a dielectric-dependent hybrid+SOC run on La0.5Y0.5Sc0.25In0.75O3/BaxCa1−xZrO3 (x = 0.5) heterostructure on a (001) Ba0.5Ca0.5ZrO3 substrate (remark: this method failed a lab check: barrier for electrons) finished: conduction band offset Ec(second layer) − Ec(first layer) = -0.284 eV
r2SCAN+rVV10 run on orthorhombic AgCuS (010) with a pyrite-type CuS2 (100) overlayer (remark: this method failed a lab check: work of separation) finished: work of separation per unit area = 0.59 J m⁻²
dielectric-dependent PBE0 run on a-La2Si2O7/Si (remark: a learned potential made the glass; this method failed its lab check) finished: calculated gate dielectric bandgap = 6.754 eV
r2SCAN+rVV10 run on orthorhombic ThSe2 (001) with a hexagonal SrCuAs (11-20) overlayer finished: work of separation per unit area = 1.42 J m⁻², d_min (film–substrate) = 2.47 Å, interface dipole Δ = -0.43 eV
r2SCAN with hybrid band edges run on a-Zr0.9Y0.1O1.95/AlGaAs2 (remark: a learned potential made the glass; this method failed its lab check) finished: CBO (insulator relative to the semiconductor) = 0.796 eV, VBO (hole barrier) = 2.954 eV
r2SCAN with HSE06 band edges run on Pt on InP(110) (remark: this method failed a lab check: a barrier's change between two contacts on one III–V crystal; this method failed a lab check: a barrier's change between two nitrides or other such compounds on Si or Ge) finished: φBn = 0.45 eV, φBp = 0.88 eV; vs observed: Pt on InP: Schottky barrier for electrons = 0.51 eV (n-type), Schottky barrier for holes = 0.91 eV (p-type, in hydrogen atmosphere)
r2SCAN+rVV10 with HSE06 band edges run on orthorhombic Ba2PdF6 (100) with a cubic LuNiSb (100) overlayer finished: valence band offset Ev(film) − Ev(substrate) = 2.95 eV, conduction band offset Ec(film) − Ec(substrate) = -0.73 eV
r2SCAN+rVV10 run on hexagonal ZnO (10-10) with a trigonal CaSb2O6 (10-11) overlayer finished: work of separation per unit area = 1.24 J m⁻², d_min (film–substrate) = 1.97 Å, interface dipole Δ = 0.47 eV
r2SCAN+rVV10 run on Ti (0001)/zircon-structured ZrSiO4 (100) (remark: this method failed its lab check) finished: interface separation energy = 2.07 J m⁻², adhesion work (no more than twice the surface energy of the metal) = 2.07 J m⁻², equilibrium wetting angle θeq = 98 °
r2SCAN run on Rh2Sn on Si(110) finished: γ_int = -0.83 J m⁻²
r2SCAN+rVV10 with HSE06 band edges run on PbFCl-type NdOCl (001) with a tetragonal Ba2SnO4 (001) overlayer (remark: 4f levels left out) finished: valence band offset Ev(film) − Ev(substrate) = 3.15 eV, conduction band offset Ec(film) − Ec(substrate) = 1.63 eV
r2SCAN run on CrB on InP(001) finished: γ_int = 1.64 J m⁻²
r2SCAN+rVV10 with HSE06 band edges run on tetragonal HgCdTe2 (100) [zincblende (110)] with a rhombohedral GaBO3 (10-11) overlayer finished: valence band offset Ev(film) − Ev(substrate) = -4.16 eV, conduction band offset Ec(film) − Ec(substrate) = 1.72 eV
r2SCAN+rVV10 run on Pm-3m Ti3AlN(100) on P63/mmc NbSe2(0001) finished: work of separation per unit area = 2.00 J m⁻², d_min (film–substrate) = 2.51 Å, work function difference (film minus the substrate) = -1.76 eV
r2SCAN+rVV10 run on tetragonal InGaP2 (100) [zincblende (110)] with a zinc-blende BeTe (110) overlayer, fit 3 (remark: this method missed its lab check) finished: valence band offset Ev(film) − Ev(substrate) = 0.06 eV, conduction band offset Ec(film) − Ec(substrate) = 0.71 eV
r2SCAN+rVV10 run on orthorhombic SnS (100) with a trigonal PtS2 (0001) overlayer finished: work of separation per unit area = 0.41 J m⁻², d_min (film–substrate) = 3.16 Å, interface dipole Δ = 0.58 eV
r2SCAN+rVV10 run on trigonal AgScSe2 (10-12) with a hexagonal Co (10-10) overlayer (remark: this method failed a lab check: work of separation) finished: work of separation per unit area = 2.16 J m⁻²
r2SCAN+rVV10 with HSE06 band edges run on P63mc ZnO(11-20) on Cmcm InPO4(011) finished: valence band offset Ev(film) − Ev(substrate) = 1.65 eV, conduction band offset Ec(film) − Ec(substrate) = -0.36 eV
a dielectric-dependent hybrid+SOC run on PbZrO3/BaZrxHf1−xO3 (x = 0.25) heterostructure on a (001) PbSnO3 substrate finished: valence band offset Ev(first layer) − Ev(second layer) = 1.202 eV, calculated bandgap of the first layer = 3.475 eV, calculated bandgap of the second layer = 5.601 eV
r2SCAN with hybrid band edges run on a-Nb0.7Ti0.3O2.35/4H-SiC (remark: a learned potential made the glass; this method failed a lab check: barrier for electrons) finished: CBO (insulator relative to the semiconductor) = -0.207 eV
r2SCAN+rVV10 run on tetragonal AlInP2 (001) [zincblende (100)] with a chalcopyrite MgGeAs2 (100) overlayer, fit 4 (remark: not checked against measurements) finished: valence band offset Ev(film) − Ev(substrate) = 0.28 eV, conduction band offset Ec(film) − Ec(substrate) = -0.31 eV
r2SCAN+rVV10 with dielectric-dependent hybrid r2SCAN band edges run on I-42d MgGeAs2(101) on I-42d AgInS2(101), fit 2 (remark: this method missed its lab check) finished: valence band offset Ev(film) − Ev(substrate) = 0.74 eV, conduction band offset Ec(film) − Ec(substrate) = 0.67 eV
r2SCAN+rVV10 run on Na (110)/ZrO2 (100) (polar orthorhombic hafnia type) (remark: this method failed a lab check: a work of adhesion's change between two substrates) finished: interface separation energy = 0.89 J m⁻², adhesion work (no more than twice the surface energy of the metal) = 0.53 J m⁻², equilibrium wetting angle θeq = 0 °
HSE06 run on Zr in place of Ti at the interface of C54-TiSi2(311) on Si(111), 1.3×10¹⁴ per cm² (remark: an idealized interface; the same calculation in r2SCAN failed its lab check) finished: change in electron barrier height upon doping = 0.00 eV